Calculated properties

According to r2SCAN+rVV10, lanthanum-doped Hf0.5Zr0.5O2 in the polar Pca2_1 phase, La on 6.25% of cation sites with compensating V_O on 1.56% of O sites ((001) film, εxx = εyy = +1%, single SQS cell (Hf15Zr15La2O63)) has a ⟨Z*⟩ of La of 4.29 e, a ⟨Z*⟩ of Hf of 5.23 e, a ⟨Z*⟩ of Zr of 5.29 e and a ⟨Z*⟩ of O of -2.64 e.

At the r2SCAN+rVV10 level, monoclinic HfO2, space group P21/c, doped with lanthanum (6.25% of cation sites) and containing 1.56% compensating oxygen vacancies (polar-phase (111) in-plane lattice, ε∥ = +2%, this phase in its lowest-energy epitaxial orientation, single quasirandom Hf30La2O63 supercell) shows a ⟨Z*⟩ of La of 4.31 e, a ⟨Z*⟩ of Hf of 5.13 e and a ⟨Z*⟩ of O of -2.58 e.

At the r2SCAN+rVV10 level, tetragonal (P42/nmc) ZrO2 with La on 12.5% of the cation sites and compensating vacancies on 3.12% of the O sites, with the dopants clustered on neighbouring sites (Zr28La4O62 supercell, zero stress) (remark: the tetragonal cell is distorted, and is tetragonal only on average; the atoms moved further after the cell was relaxed, which leaves some stress) shows a ⟨Z*⟩ of La of 4.21 e, a ⟨Z*⟩ of Zr of 5.39 e and a ⟨Z*⟩ of O of -2.71 e.

According to r2SCAN+rVV10, La-doped polar orthorhombic (Pca2_1) HfO2 with La on 6.25% of cation sites, compensating vacancies on 1.56% and uncompensated vacancies on 1.56% of the O sites (stress-free, Hf30La2O62 SQS supercell, one configuration) has a ⟨Z*⟩ of La of 3.95 e, a ⟨Z*⟩ of Hf of 5.17 e and a ⟨Z*⟩ of O of -2.63 e.

According to r2SCAN+rVV10, lanthanum–silicon co-doped tetragonal Hf0.5Zr0.5O2 (P42/nmc), on 12.5% and 6.25% of cation sites respectively, with 3.12% of O sites vacant as compensation (stress-free, Hf13Zr13La4Si2O62 SQS supercell, one configuration) (remark: the tetragonal cell is distorted, and is tetragonal only on average) has a ⟨Z*⟩ of La of 4.22 e, a ⟨Z*⟩ of Hf of 5.20 e, a ⟨Z*⟩ of Zr of 5.28 e, a ⟨Z*⟩ of Si of 3.60 e and a ⟨Z*⟩ of O of -2.59 e.

According to r2SCAN+rVV10, polar orthorhombic Hf0.5Zr0.5O2 (space group Pca2_1) with 6.25% of the cations replaced by La and 3.12% of the anions replaced by F (stress-free, Hf15Zr15La2O62F2 SQS supercell, one configuration) has a ⟨Z*⟩ of La of 4.35 e, a ⟨Z*⟩ of Hf of 5.22 e, a ⟨Z*⟩ of Zr of 5.30 e, a ⟨Z*⟩ of O of -2.63 e and a ⟨Z*⟩ of F of -1.59 e.

According to r2SCAN+rVV10, the tetragonal polymorph of Hf0.5Zr0.5O2 (P42/nmc) with 6.25% of its cation sites taken by La and 6.25% by P (stress-free, Hf14Zr14La2P2O64 SQS supercell, one configuration) (remark: the tetragonal cell is distorted, and is tetragonal only on average; the cell is held, and may deform if free) has a ⟨Z*⟩ of La of 4.27 e, a ⟨Z*⟩ of Hf of 5.27 e, a ⟨Z*⟩ of Zr of 5.34 e, a ⟨Z*⟩ of P of 4.07 e and a ⟨Z*⟩ of O of -2.58 e.

According to r2SCAN+rVV10, HfO2 in the monoclinic P21/c phase with cation-site fractions of 3.12% La and 3.12% Sc and a compensating O-site vacancy fraction of 1.56% (stress-free, Hf30LaScO63 SQS supercell, one configuration) has a ⟨Z*⟩ of La of 4.32 e, a ⟨Z*⟩ of Hf of 5.11 e, a ⟨Z*⟩ of Sc of 3.96 e and a ⟨Z*⟩ of O of -2.57 e.

According to r2SCAN+rVV10, P42/nmc tetragonal Hf0.75Zr0.25O2, La on 6.25% of cation sites, compensating O vacancies on 1.56% of O sites (stress-free, Hf23Zr7La2O63 SQS supercell, one configuration) (remark: the tetragonal cell is distorted, and is tetragonal only on average; the cell is held, and may deform if free; the atoms moved further after the cell was relaxed, which leaves some stress) has a ⟨Z*⟩ of La of 4.22 e, a ⟨Z*⟩ of Hf of 5.22 e, a ⟨Z*⟩ of Zr of 5.40 e and a ⟨Z*⟩ of O of -2.64 e.

According to r2SCAN+rVV10, lanthanum-doped HfO2 in the polar Pca2_1 phase, La on 12.5% of cation sites with compensating V_O on 3.12% of O sites ((001) film, εxx = εyy = -2%, single SQS cell (Hf28La4O62)) (remark: the polar phase is strongly distorted) has a ⟨Z*⟩ of La of 4.27 e, a ⟨Z*⟩ of Hf of 5.17 e and a ⟨Z*⟩ of O of -2.61 e.